DFT results

isolated iridium adatom on the (100) surface of copper subjected to 3% tensile biaxial strain
functional: RPBE
remark: the same calculation in r2SCAN+rVV10 missed its lab check on metal adatoms
energy of adsorption from the free atom (negative for stable adsorption): -4.406 eV